Simulation summary

crystal; symmetry; case; theory; remark; result
amorphous 2:1:3 indium-gallium-zinc oxide; -; O atom (bonded to 2 In and 1 Zn at 1.89 to 2.08 Å), defect-free, melt-quenched sample 6; HSE06 on r2SCAN geometries; "such values missed their lab check; a learned potential made the glass"; quadrupole coupling C_Q of ¹⁷O 5.04 MHz
ZrF2(ads) → ZrF(ads) + F(ads) on Al-terminated D023-ZrAl3(110); -; -; optB88-vdW//rev-vdW-DF2; "the same calculation in rev-vdW-DF2 missed its lab check; the saddle has no imaginary mode on a rigid slab"; activation barrier from the adsorbed reactant 0.88 eV
vacancy-compensated Ba-doped Pca2₁ HfO2, Ba on 6.25% of cation sites and vacancies on 3.12% of O sites; -; ε = -2% (biaxial), (001) film, Hf30Ba2O62 SQS supercell, uniform P reversal, oxygen moving across the cation planes via a Pbcm structure; PBEsol; not checked against measurements; "switching barrier 126.0 meV per formula unit; energy of the reversed state relative to the start, with the dopants left in place 0.0 meV per formula unit; spontaneous polarization (half the charge switched along c) 59.7 μC/cm²"
alpha-aluminium oxide; R-3c; Si atom occupying an Al lattice site complexed with a Zn atom occupying an Al lattice site (SiAl–ZnAl), charge +1, spin 1/2, about C1 symmetry, nucleus: Si with 6 O at 1.73 to 1.88 Å, part of the defect, 3.23 Å from the atom with the most spin; r2SCAN on HSE06 geometries; the isotropic part lacks core polarization; "isotropic ²⁹Si hyperfine coupling a 1.20 MHz; axial ²⁹Si hyperfine coupling b (A∥ = a + 2b) -0.17 MHz"
nitrided SiO2 on the polar faces of 4H-SiC; -; "O atom (bonded to 2 Si at 1.59 to 1.61 Å with an angle of 137°; 3.7 Å from the defect's centre; 3.1 Å into the amorphous SiO2 from the interface at the Si face (0001) of 4H-SiC) at a Si dangling bond (backed by three C) with added F (charge 0; at the interface at the Si face (0001) of 4H-SiC) in a stack"; HSE06 ΔSCF; "atoms' shifts narrowly missed their lab check; one small model of the interface"; core-level O 1s binding-energy shift (relative to the mean line inside the amorphous SiO2 without the defect) -0.33 eV
aqueous [TeF3(OH)2]⁻; -; square pyramidal, singlet; ωB97M-V/SMD//B3LYP-D4 with 12 explicit outer waters; -; total intrinsic atomic orbital charge on the outer waters -0.22 e
C; Fd-3m; Os on C's site, charge +1, spin 1/2, about D2d symmetry, nucleus: C with 4 C at 1.51 to 1.56 Å, 2.59 Å from the atom with the most spin, mean of 8 alike; HSE06; -; "principal ¹³C hyperfine value (smallest in size) 6.92 MHz; principal ¹³C hyperfine value (middle in size) 7.15 MHz; principal ¹³C hyperfine value (largest in size) 11.7 MHz; core-polarization part of the isotropic ¹³C hyperfine coupling -0.76 MHz"
gaseous VCl3(NiPr2); -; name: trichloro(diisopropylamido)vanadium; ωB97X-D3(BJ); -; largest Cl-V-N angle 113 degrees
B1 magnesia; -; Sc atom occupying a Mg lattice site complexed with a Ti atom occupying a Mg lattice site (ScMg–TiMg), charge 0, spin 3/2, about C2v symmetry, nucleus: Ti with 6 O at 2.17 to 2.23 Å, part of the defect and with the most spin; PBEsol on HSE06 geometries; -; net spin on the atom (in its Voronoi cell) 1.837 electrons
chlorinated monoclinic HfO2(-111), with 2.3 terminal Cl and 6.9 bridging Cl per nm²; -; F atom (bonded to 2 Hf of the surface) of reacted HF (split into F (on Hf) and H (on Cl)), coverage 0.76 per nm²; PBEsol ΔSCF on r2SCAN+rVV10 geometries; "not checked against measurements; other products may be lower"; core-level F 1s binding-energy shift (relative to F bonded to H in gaseous HF) -3.19 eV
gaseous Hf(OiPr); -; name: isopropoxohafnium; binary-encounter-Bethe (BEB) theory on G0W0 levels//ωB97X-D3(BJ); not checked against measurements; "peak total electron-impact ionization cross section 17.3 Å²; electron energy at the peak of the ionization cross section 64 eV"
the reaction SiH3CH3* → CH3* + SiH3* on Co/Si-terminated CoSi(100) precovered with 3.2 Me-amd per nm²; -; 1.56 nm² cell, Me-amd: N,N'-dimethylacetamidinate; rev-vdW-DF2; the layer has a lower arrangement that the search missed; "C-Si distance in the transition state (breaking bond) 2.46 Å; magnitude of the transition state's imaginary frequency (rigid slab) 169 cm-1; net Bader charge on the adsorbate in the transition state -0.30 e; zero-point correction to the forward barrier -0.08 eV"
HfF4(100); -; reaction Hf(tfac)2* + F* + Htfac(g) → Hf(tfac)3* + HF(g) (tfac = trifluoroacetylacetonate) at a top Hf atom (originally bonded to 6 F), 1.52 nm² cell; rev-vdW-DF2//r2SCAN+rVV10; "not checked against measurements; a state may be metastable; crowded by its periodic images"; reaction energy of the ligand's uptake 0.31 eV
AlH(CH3)2(ads) → Al(CH3)2(ads) + H(ads) on Al/Cu-terminated η2-CuAl(001) in the b < c < a axis setting; -; -; r2SCAN+rVV10//rev-vdW-DF2; the same calculation in rev-vdW-DF2 missed its lab check; "activation barrier from the adsorbed reactant 0.74 eV; energy of the transition state relative to the gas-phase reactant -1.29 eV"
Y/Mo co-doped orthorhombic Pbcn HfO2 with 12.5% Y and 6.25% Mo on the cation sites; -; fully relaxed, single Hf26Y4Mo2O64 SQS; r²SCAN; not checked against measurements; energy relative to the polar Pca21 phase 19.2 meV per formula unit
germanium (100)-(2×1) surface with one OH group and one hydrogen atom per dimer and the groups lined up on one side of the row; -; "band of the rock of CH3 bonded to Si (mixed with the antisymmetric Si-C stretch of CH3 bonded to Si; the 3rd highest in wavenumber of 3 such; 2 modes per cell) at the reacting site after the step O-H* + SiMe3(NMe2) → O-SiMe3* + HNMe2, supercell cross-section 1.3 nm²"; PBEsol; "not checked against measurements; the product may have lower forms; rough, from few k-points"; infrared intensity (per cell, summed over both in-plane directions) 12 km/mol
amorphous InGaZnO4 (cooled at 3 K/ps); -; In atom (bonded to 5 O at 2.05 to 2.37 Å), defect-free, quenched sample 6; r²SCAN; "such values missed their lab check, which had only other elements; a learned potential made the glass"; "quadrupole coupling C_Q of ¹¹⁵In -259 MHz; field-gradient asymmetry η 0.70"
SiO2 on Si(001); -; Si dangling bond (backed by three Si, a centre of the Pb family) near the interface, 0.9 Å into the Si from interface 1, total charge 0, reaction: Si-H + HF → Si-F + H2; r2SCAN + harmonic transition-state theory; "one path at one site in one model; only H's modes are counted; no tunnelling; not checked against measurements"; "kinetic isotope effect on the forward rate, hydrogen over deuterium (at 125 °C) 3.4; kinetic isotope effect on the forward rate, hydrogen over deuterium (at 400 °C) 2.3; kinetic isotope effect on the reverse rate, hydrogen over deuterium (at 125 °C) 1.9; kinetic isotope effect on the reverse rate, hydrogen over deuterium (at 400 °C) 2.0"
hydrogenated amorphous silicon, with 10% H (modelled as H12Si108); -; reaction Si-Si + CH3OH → Si-OCH3 + H-Si of one molecule with one Si-Si bond, at one 2.45 Å bond picked for a low transition state, with the attacked Si bonded to 1 H and 3 Si, and the leaving Si to 4 Si at angles of 109°, 119° and 122° to the bond; PBE0-D3(BJ) on r2SCAN+rVV10 geometries; "not checked against measurements; a learned potential made the glass; some cells of the glass have a lower form"; energy of the molecule beside the bond before it reacts (relative to the free gas and the empty glass) -0.56 eV
α-cristobalite SiO2(101) at a single-silanol coverage of 4.9 groups/nm²; -; "etch step (*CH2)2(*O)SiF + HF(g) + NH3(g) → (*CH2)2SiF2 + *OH + NH3(g) (HF breaking the Si-O back bond, with NH3 as the proton's relay; CH2 in place of two of the site's O neighbours), supercell cross-section 1.63 nm²"; r2SCAN+rVV10; "not checked against measurements; a better way to the gas may need less"; desorption energy of the gaseous product 0.60 eV
interfacial Ni at coincident Ru(0001)/low-quartz SiO2(0001) (O-terminated); -; most stable interstitial site, one solute atom per 0.82 nm², matched at 13:4 surface cells, rotated by 13.9°, SiO2 strained by -0.9% and -0.9%; r²SCAN; "not checked against measurements; an idealized interface, with no sites tried inside the SiO2"; segregation energy from a substitutional site in bulk Ru (negative if bound) -0.81 eV
4-layer GaS with stacking sequence AbbA-BccB-CbbC-AccA; -; registry given bottom first, anions in caps; rev-vdW-DF2; not checked against measurements; "mean electrostatic potential at layer 2's atoms minus layer 1's (from the bottom) -7.7 mV; mean electrostatic potential at layer 3's atoms minus layer 2's (from the bottom) 0.0 mV; mean electrostatic potential at layer 4's atoms minus layer 3's (from the bottom) 7.8 mV"
wurtzite AlN; P63mc; Sc on Al's site next to interstitial H, charge 0, spin 1/2, about Cs symmetry, nucleus: N with 3 Al at 1.86 to 1.87 Å and 1 Sc at 2.05 Å, 2.44 Å from the atom with the most spin, mean of 2 alike; r2SCAN on HSE06 geometries; "this charge is never the stable one; in a test radical the isotropic part was over 25% off the all-electron value"; "isotropic ¹⁴N hyperfine coupling a 4.95 MHz; axial ¹⁴N hyperfine coupling b (A∥ = a + 2b) 2.33 MHz"
Co (cobalt); Fm-3m; foreign Ag atom on the (111) crystal face, unreconstructed stepped (332) surface, 11.3 Å wide terraces, close-packed B steps with triangular microfacets, one step-edge Co replaced by Ag every 7.3 Å along the edge; r2SCAN+rVV10 on rescaled PBEsol geometries; -; magnetic moment of Ag 0.0 μB